Computed values

At the HSE level, C on O's site next to La on Hf's site in HfO2 (Pca21) (charge 0, spin 1/2, on the O site with 4 Hf at a mean 2.18 Å, about C1 symmetry, nucleus: Hf with 6 O at 2.05 to 2.17 Å and 1 C at 2.57 Å, 2.57 Å from the atom with the most spin) (remark: the electron may be partly the host's own; the isotropic part lacks core polarization) shows an isotropic ¹⁷⁷Hf hyperfine coupling a of 55.9 MHz and an axial ¹⁷⁷Hf hyperfine coupling b (A∥ = a + 2b) of 7.96 MHz.
According to HSE, the Y<sub>Hf</sub>-H<sub>i</sub> complex in tetragonal HfSiO<sub>4</sub> (I4<sub>1</sub>/amd) (charge +1, spin 1/2, about C1 symmetry, nucleus: Hf with 8 O at 2.05 to 2.30 Å, 2.18 Å from the atom with the most spin) (remark: the isotropic part lacks core polarization) has an isotropic ¹⁷⁷Hf hyperfine coupling a of -17.3 MHz and an axial ¹⁷⁷Hf hyperfine coupling b (A∥ = a + 2b) of -0.72 MHz.
At the DD-PBE0 on HSE06 geometries level, the La<sub>Zr</sub>-Ta<sub>Hf</sub> complex in ordered Hf<sub>0.5</sub>Zr<sub>0.5</sub>O<sub>2</sub> (Pc) (polar orthorhombic phase, Hf and Zr in alternate (001) planes, charge +1, spin 1/2, about C1 symmetry, nucleus: Hf with 7 O at 2.02 to 2.28 Å, 4.02 Å from the atom with the most spin) (remark: a lower, rearranged state exists; the isotropic part lacks core polarization) shows an isotropic ¹⁷⁷Hf hyperfine coupling a of 14.5 MHz and an axial ¹⁷⁷Hf hyperfine coupling b (A∥ = a + 2b) of 5.17 MHz.